Cl on O's site in amorphous InGaZnO4 (cooled at 3 K/ps), mean over sites by HSE06 (relaxed in HSE06) (remark: a learned potential made the glass; not checked against measurements; some of its traps are shallow in r2SCAN, and may ionise in a larger cell) => (+1/-1) charge transition level below the CBM -0.76 eV
interstitial O<sub>2</sub> in amorphous InGaZnO_x (In:Ga:Zn = 2:3:1), void-adjacent site where it sits as triplet O<sub>2</sub> in charge state 0, neither O bonded to a metal by HSE06 (relaxed in HSE06) (remark: a learned potential made the glass; not checked against measurements, and a related check on crystals missed; one site in one model; includes a lasting rearrangement of the glass) => (0/-1) charge transition level below the CBM 0.70 eV, (-1/-2) charge transition level below the CBM 0.67 eV
substitutional nitrogen impurity (N_O) in amorphous In-Ga-Zn-O of composition In:Ga:Zn = 1:2:1, at an O position whose bonds measured 1.82 and 1.87 Å to Ga and 2.08 Å to In before the defect was introduced by r2SCAN (remark: a learned potential made the glass; not checked against measurements, and a related check on crystals missed; a single hole may be bound too weakly; one site in one model) => (+1/0) charge transition level below the CBM 1.36 eV, (0/-1) charge transition level below the CBM 0.37 eV, (+1/0) charge transition level above the VBM 0.25 eV, (0/-1) charge transition level above the VBM 1.24 eV
substitutional nitrogen impurity (N_O) in amorphous In-Ga-Zn-O of composition In:Ga:Zn = 1:3:2, at an O position whose bonds measured 1.82 and 1.88 Å to Ga and 1.94 Å to Zn before the defect was introduced by DD-PBE0 (remark: a learned potential made the glass; not checked against measurements, and a related check on crystals missed; a single hole may be bound too weakly; one site in one model) => (+1/0) charge transition level below the CBM 1.86 eV, (0/-1) charge transition level below the CBM 1.47 eV, (+1/0) charge transition level above the VBM 2.04 eV, (0/-1) charge transition level above the VBM 2.43 eV
O interstitial in amorphous In-Ga-O (In:Ga = 2:1), mean across sites by HSE06 (relaxed in HSE06) (remark: a learned potential made the glass; not checked against measurements, and a related check on crystals missed) => (0/-1) charge transition level below the CBM 0.31 eV, (-1/-2) charge transition level below the CBM 1.30 eV, (0/-2) charge transition level above the VBM 1.68 eV, (0/-1) charge transition level above the VBM 2.17 eV, (-1/-2) charge transition level above the VBM 1.19 eV
+2 charged peroxide defect (self-trapped holes) in amorphous indium gallium zinc oxide (In:Ga:Zn = 4:1:1), on atoms within a few Å of an O site at the top of the valence band, originally bonded to Ga at 1.83 Å, Zn at 1.94 Å, Zn at 2.10 Å, In at 2.17 Å by HISS (remark: a learned potential made the glass; not checked against measurements, and a related check on crystals missed; one site in one model) => (+2/0) charge transition level below the CBM 1.78 eV, (+2/0) charge transition level above the VBM 1.31 eV
O interstitial in amorphous In-Zn-O (In:Zn = 1:5), at a site where it rests at charge 0 as a peroxide ion, with O bonded to In at 2.19 Å, Zn at 2.32 Å, and O bonded to Zn at 1.99 Å, Zn at 2.02 Å, In at 2.34 Å by r2SCAN (remark: a learned potential made the glass; not checked against measurements, and a related check on crystals missed; a single hole may be bound too weakly; one site in one model; includes a lasting rearrangement of the glass; the holes would rather be in the valence band) => (0/-1) charge transition level below the CBM 0.98 eV, (0/-1) charge transition level above the VBM -0.06 eV
O_i defect in amorphous In-Ga-Zn oxide, cation ratio In:Ga:Zn = 3:1:2, site that forms a peroxide in charge state 0, with one O bonded to Ga at 1.92 Å and Zn at 1.98 Å and the other to Ga at 2.02 and 2.09 Å by HISS (remark: a learned potential made the glass; not checked against measurements, and a related check on crystals missed; a single hole may be bound too weakly; one site in one model) => (0/-1) charge transition level below the CBM -0.10 eV, (-1/-2) charge transition level below the CBM 1.97 eV, (0/-1) charge transition level above the VBM 3.14 eV, (-1/-2) charge transition level above the VBM 1.07 eV
substitutional chlorine impurity (Cl_O) in amorphous In-Ga-Zn-O of composition In:Ga:Zn = 1:4:1, O site, originally CN = 3 with r(O–Ga) = 1.88, 1.89, 2.00 Å by HISS (remark: a learned potential made the glass; not checked against measurements; one site in one model; may include the glass's own relaxation; the ion has left its site, so it's more like an interstitial near a neutral vacancy; includes a lasting rearrangement of the glass) => (+1/-1) charge transition level below the CBM -0.13 eV
O_i defect in amorphous In-Ga-Zn oxide, cation ratio In:Ga:Zn = 5:1:3, site whose relaxed q = 0 state is a peroxy group, bonds in Å: first O to Zn 1.97 and In 2.35, second O to In 2.11 and 2.16 by DD-PBE0 (remark: a learned potential made the glass; not checked against measurements, and a related check on crystals missed; one site in one model) => (0/-2) charge transition level below the CBM 0.88 eV, (0/-2) charge transition level above the VBM 1.90 eV
one N atom replacing one O atom in amorphous Ga-Zn oxide (Ga:Zn atomic ratio 1:5), oxygen site, original nearest neighbors: Ga 1.81 Å, Zn 1.86 Å, Zn 1.92 Å by r2SCAN (remark: a learned potential made the glass; not checked against measurements, and a related check on crystals missed; the RPA puts such levels lower in energy; one site in one model; includes a lasting rearrangement of the glass) => (+1/-1) charge transition level below the CBM 0.25 eV
interstitial O in amorphous In-Ga-Zn oxide (In:Ga:Zn = 2:1:1), at a site where it rests at charge 0 as a peroxide ion, with O bonded to Ga at 2.01 Å, In at 2.18 Å, and O bonded to In at 2.20 Å, In at 2.21 Å, In at 2.60 Å by r2SCAN (remark: a learned potential made the glass; not checked against measurements, and a related check on crystals missed; a single hole may be bound too weakly; one site in one model) => (0/-1) charge transition level below the CBM 0.30 eV, (-1/-2) charge transition level below the CBM 0.62 eV, (0/-1) charge transition level above the VBM 1.09 eV, (-1/-2) charge transition level above the VBM 0.77 eV
one N atom replacing one O atom in a-In<sub>2</sub>O<sub>3</sub>, O site originally coordinated by four In atoms at 2.06, 2.08, 2.19 and 2.24 Å by r2SCAN (remark: a learned potential made the glass; not checked against measurements, and a related check on crystals missed; the RPA puts such levels lower in energy; one site in one model) => (+1/-1) charge transition level below the CBM 0.39 eV
interstitial oxygen in amorphous Ga<sub>2</sub>O<sub>3</sub>, site where the 0 charge state forms a peroxide anion, each O coordinated to two Ga, at 1.93 and 2.05 Å for one O and 1.85 and 2.02 Å for the other by HISS (remark: a learned potential made the glass; not checked against measurements, and a related check on crystals missed; one site in one model) => (0/-2) charge transition level below the CBM 2.22 eV, (0/-2) charge transition level above the VBM 2.51 eV
O interstitial in amorphous In-Zn-O (In:Zn = 5:1), at a site where it rests at charge 0 as a peroxide ion, with O bonded to Zn at 1.98 Å, Zn at 2.05 Å, In at 2.22 Å, and O bonded to Zn at 2.01 Å, In at 2.42 Å, In at 2.44 Å by DD-PBE0 (remark: a learned potential made the glass; not checked against measurements, and a related check on crystals missed; a single hole may be bound too weakly; one site in one model; includes a lasting rearrangement of the glass) => (-1/-2) charge transition level below the CBM 1.21 eV, (-1/-2) charge transition level above the VBM 1.33 eV
O-vacancy defect in a-In-Ga-Zn-O of metal composition In:Ga:Zn = 1:3:6 (atomic), simulation cell of 154 atoms, sample ID 3 by r2SCAN (remark: a learned potential made the glass; not checked against measurements; the RPA puts such levels lower in energy) => depth of the thermodynamic transition level ε(+2/0) below the CBM, using the most stable site for each charge -0.09 eV
interstitial O<sub>2</sub> in amorphous InGaZnO_x (In:Ga:Zn = 3:2:1), void-adjacent site where it sits as triplet O<sub>2</sub> in charge state 0, neither O bonded to a metal by HISS (remark: a learned potential made the glass; not checked against measurements, and a related check on crystals missed; one site in one model) => (0/-2) charge transition level below the CBM 0.66 eV, (0/-1) charge transition level below the CBM 1.03 eV, (-1/-2) charge transition level below the CBM 0.28 eV
O-vacancy defect in a-In-Ga-Zn-O of metal composition In:Ga:Zn = 10:1:1 (atomic), simulation cell of 177 atoms, sample ID 6 by HISS (remark: a learned potential made the glass; not checked against measurements; corrected for the glass's own relaxation) => depth of the thermodynamic transition level ε(+2/0) below the CBM, using the most stable site for each charge -0.22 eV
+2 charged peroxide defect (self-trapped holes) in amorphous indium gallium zinc oxide (In:Ga:Zn = 4:2:3), avg. of sites at the VB top by HSE06 (remark: a learned potential made the glass; not checked against measurements, and a related check on crystals missed) => (+2/0) charge transition level below the CBM 1.44 eV, (+2/0) charge transition level above the VBM 0.75 eV
one Cl atom replacing one O atom in amorphous In-Zn oxide (In:Zn atomic ratio 1:2), O site, d(O–Zn) = 2.02, 2.04 Å and d(O–In) = 2.09, 2.16 Å in the pristine structure by HSE06 (relaxed in HSE06) (remark: a learned potential made the glass; not checked against measurements; one site in one model) => (+1/-1) charge transition level below the CBM -1.24 eV
V_O in a-Ga-Zn-O (Ga:Zn = 1:1), simulation cell of 162 atoms, sample ID 2 by DD-PBE0 (remark: a learned potential made the glass; not checked against measurements) => depth of the thermodynamic transition level ε(+2/0) below the CBM, using the most stable site for each charge 0.32 eV
one N atom replacing one O atom in amorphous Ga-Zn oxide (Ga:Zn atomic ratio 2:1), at an O position whose bonds measured 1.84 and 1.88 Å to Ga and 1.96 Å to Zn before the defect was introduced by HISS (remark: a learned potential made the glass; not checked against measurements, and a related check on crystals missed; a single hole may be bound too weakly; one site in one model) => (+1/0) charge transition level below the CBM 2.03 eV, (0/-1) charge transition level below the CBM 1.99 eV, (+1/0) charge transition level above the VBM 1.77 eV, (0/-1) charge transition level above the VBM 1.80 eV
one N atom replacing one O atom in amorphous In-Zn oxide (In:Zn atomic ratio 1:1), mean across sites by DD-PBE0 (remark: a learned potential made the glass; not checked against measurements, and a related check on crystals missed; a single hole may be bound too weakly) => (+1/0) charge transition level below the CBM 0.77 eV, (0/-1) charge transition level below the CBM 0.78 eV, (+1/0) charge transition level above the VBM 1.86 eV, (0/-1) charge transition level above the VBM 1.85 eV
interstitial O in amorphous In-Zn oxide (In:Zn = 1:3), at a site where it rests at charge 0 as a peroxide ion, with O bonded to Zn at 1.98 Å, In at 2.18 Å, and O bonded to Zn at 1.94 Å, Zn at 2.08 Å, In at 2.27 Å by DD-PBE0 (remark: a learned potential made the glass; not checked against measurements, and a related check on crystals missed; a single hole may be bound too weakly; one site in one model) => (-1/-2) charge transition level below the CBM 1.39 eV, (-1/-2) charge transition level above the VBM 1.39 eV
one N atom replacing one O atom in amorphous In-Zn oxide (In:Zn atomic ratio 2:1), oxygen site, original nearest neighbors: Zn 1.90 Å, In 2.05 Å, In 2.08 Å by DD-PBE0 (remark: a learned potential made the glass; not checked against measurements, and a related check on crystals missed; a single hole may be bound too weakly; one site in one model; includes a lasting rearrangement of the glass) => (0/-1) charge transition level below the CBM 0.81 eV, (0/-1) charge transition level above the VBM 1.78 eV
substitutional nitrogen impurity (N_O) in amorphous In-Ga-Zn-O of composition In:Ga:Zn = 2:2:1, O site, originally CN = 3 with r(O–In) = 2.04, 2.06, 2.07 Å by HSE06 (relaxed in HSE06) (remark: a learned potential made the glass; not checked against measurements, and a related check on crystals missed; one site in one model) => (+1/0) charge transition level below the CBM 1.05 eV, (0/-1) charge transition level below the CBM 1.14 eV, (+1/-1) charge transition level above the VBM 1.38 eV, (+1/0) charge transition level above the VBM 1.43 eV, (0/-1) charge transition level above the VBM 1.33 eV
an interstitial O2 molecule in amorphous Ga-Zn oxide (Ga:Zn = 1:2), at a site beside a void where it rests at charge 0 as a triplet O2 molecule, with O bonded to no metal, and O bonded to no metal by DD-PBE0 (remark: a learned potential made the glass; not checked against measurements, and a related check on crystals missed; one site in one model) => (0/-1) charge transition level below the CBM 1.13 eV
one N atom replacing one O atom in amorphous In-Ga oxide (In:Ga atomic ratio 1:5), at an O position whose bonds measured 1.82 and 1.85 Å to Ga and 2.13 Å to In before the defect was introduced by DD-PBE0 (remark: a learned potential made the glass; not checked against measurements, and a related check on crystals missed; one site in one model) => (+1/-1) charge transition level below the CBM 1.84 eV, (+1/-1) charge transition level above the VBM 2.38 eV
O_i defect in amorphous In-Ga-Zn oxide, cation ratio In:Ga:Zn = 2:1:2, peroxide site, bond lengths at q = 0: O(1)–Zn 2.00 Å, O(1)–In 2.14 Å, O(2)–Zn 1.93 Å, O(2)–In 2.27 Å by HSE06 (relaxed in HSE06) (remark: a learned potential made the glass; not checked against measurements, and a related check on crystals missed; one site in one model) => (0/-1) charge transition level below the CBM -0.07 eV, (-1/-2) charge transition level below the CBM 0.82 eV, (0/-2) charge transition level above the VBM 1.99 eV, (0/-1) charge transition level above the VBM 2.43 eV, (-1/-2) charge transition level above the VBM 1.54 eV
O_i defect in amorphous In-Ga-Zn oxide, cation ratio In:Ga:Zn = 5:1:6, at a site where it rests at charge 0 as a peroxide ion, with O bonded to In at 2.20 Å, In at 2.28 Å, In at 2.55 Å, and O bonded to In at 2.23 Å, In at 2.28 Å, Zn at 2.40 Å by HSE06 (remark: a learned potential made the glass; not checked against measurements, and a related check on crystals missed; a single hole may be bound too weakly; one site in one model; includes a lasting rearrangement of the glass) => (-1/-2) charge transition level below the CBM 1.44 eV, (-1/-2) charge transition level above the VBM 0.78 eV